DFT results

Formula & System & Functional & Remark & Result \\
\hline
OH-terminated amorphous SiO$_{2}$ (4.1 OH nm⁻²) & reaction CoCp(CO)2 → Co(C5H5)(CO)* + CO (CoCp(CO)2 = dicarbonyl(cyclopentadienyl)cobalt) at a full inhibitor layer of acetic acid (bound by AcOH + OH* → C2H3O2* + H2O; 3.4 per nm²), less one molecule per cell,, surface cell area 1.45 nm², p = 10 Pa & transition-state theory on r²SCAN+rVV10 & not checked against measurements; a higher saddle may lie on the way; no saddle was found; one patch of a glass that a learned potential made; the products lie above the transition state; the slab has a lower form; with estimated vibrations & log10(r$_{net}$ / s⁻¹) per site at 150 °C, competing reactions neglected -17.4; log10(r$_{net}$ / s⁻¹) per site at 250 °C, competing reactions neglected -13.9; log10(r$_{net}$ / s⁻¹) per site at 350 °C, competing reactions neglected -11.6 \\
clean (111) surface of copper & reaction Ru(C6H6)(chd) → C12H13Ru* + H* (by C-H scission; Ru(C6H6)(chd) = (benzene)(1,3-cyclohexadiene)ruthenium) at a full inhibitor layer of butanethiol (bound by BuSH → C4H9S* + ½ H2; 6.1 per nm²), surface cell area 1.48 nm², p = 10 Pa & transition-state theory on rev-vdW-DF2//r²SCAN+rVV10 & not checked against measurements; a surface atom is drawn up, over an unknown barrier; from a constrained structure, not a true saddle; the final products' energy is unknown; with estimated vibrations & log10(r$_{net}$ / s⁻¹) per site at 150 °C, competing reactions neglected -49.4; log10(r$_{net}$ / s⁻¹) per site at 250 °C, competing reactions neglected -40.1; log10(r$_{net}$ / s⁻¹) per site at 350 °C, competing reactions neglected -33.7 \\
OH-terminated a-MoO$_{3}$ (4.1 OH/nm²) as a model for molybdenum native oxide & reaction [C5H4N]H* + MoO2Cl2 → [C5H4N]MoO2Cl* + HCl at a full inhibitor layer of pyridine (bound by pyridine → C5H4N* + H*; 2.0 per nm²), surface cell area 1.46 nm², p = 10 Pa & transition-state theory on optB88-vdW//r²SCAN+rVV10 & not checked against measurements; a structure isn't fully relaxed; from a constrained structure, not a true saddle; its electronic state is in doubt; one patch of a glass that a learned potential made; with estimated vibrations & log10(r$_{net}$ / s⁻¹) per site at 250 °C, competing reactions neglected 0.4; log10(r$_{net}$ / s⁻¹) per site at 400 °C, competing reactions neglected 2.8; log10(r$_{net}$ / s⁻¹) per site at 550 °C, competing reactions neglected 2.4 \\
clean (0001) surface of ruthenium & reaction MoO2Cl2 → MoO2Cl* + Cl* at a full inhibitor layer of butanal (bound by butanal → C4H7O* + ½ H2; 3.8 per nm²), surface cell area 1.57 nm², p = 10 Pa & transition-state theory on optB88-vdW//r²SCAN+rVV10 & not checked against measurements; from a constrained structure, not a true saddle; no saddle was found; the product can fall back, so it assumes a further step that takes 1 s; with estimated vibrations & log10(r$_{net}$ / s⁻¹) per site at 400 °C, competing reactions neglected -3.3; log10(r$_{net}$ / s⁻¹) per site at 550 °C, competing reactions neglected -5.1 \\
hydroxylated monoclinic HfO2(-111), with 2.3 terminal OH and 2.3 bridging OH per nm² & reaction Ru(EtCp)2 → Ru(EtCp)* + EtCp* (Ru(EtCp)2 = bis(ethylcyclopentadienyl)ruthenium), 1.31 nm² cell, gas at 10 Pa & transition-state theory on HSE06-D3(BJ)//r²SCAN+rVV10 & r2SCAN+rVV10 missed its lab check on sticking probabilities; the product can fall back, so it assumes a further step that takes 1 s; with estimated vibrations & log10(r$_{net}$ / s⁻¹) per site at 150 °C, competing reactions neglected -20.6; log10(r$_{net}$ / s⁻¹) per site at 250 °C, competing reactions neglected -18.8; log10(r$_{net}$ / s⁻¹) per site at 350 °C, competing reactions neglected -18.1; log10(r$_{net}$ / s⁻¹) per site at 450 °C, competing reactions neglected -17.5 \\
TiN(111) terminated by a full O overlayer where the next N plane would sit, with one H per three O & reaction Ru(cymene)(chd) → Ru(cymene)* + chd (with further changes of bonds; Ru(cymene)(chd) = (1,3-cyclohexadiene)(p-cymene)ruthenium), surface cell area 0.93 nm², p = 10 Pa & transition-state theory on rev-vdW-DF2//r²SCAN+rVV10 & this method missed its lab check on sticking probabilities; crowded by its periodic images; other bonds change too; with estimated vibrations & log10(r$_{net}$ / s⁻¹) per site at 150 °C, competing reactions neglected -10.1; log10(r$_{net}$ / s⁻¹) per site at 250 °C, competing reactions neglected -8.3; log10(r$_{net}$ / s⁻¹) per site at 350 °C, competing reactions neglected -7.0; log10(r$_{net}$ / s⁻¹) per site at 450 °C, competing reactions neglected -6.1 \\
clean (110) surface of tungsten & reaction W(CO)6 → W(CO)5* + CO* at a full inhibitor layer of aniline (bound by aniline → C6H6N* + ½ H2; 2.7 per nm²), less one molecule per cell,, surface cell area 1.48 nm², p = 10 Pa & transition-state theory on optB88-vdW//r²SCAN+rVV10 & not checked against measurements; from a constrained structure, not a true saddle; other bonds change too; the top may be a constrained point on the way into the layer; with estimated vibrations & log10(r$_{net}$ / s⁻¹) per site at 150 °C, competing reactions neglected 4.0; log10(r$_{net}$ / s⁻¹) per site at 250 °C, competing reactions neglected 3.5; log10(r$_{net}$ / s⁻¹) per site at 350 °C, competing reactions neglected 3.0 \\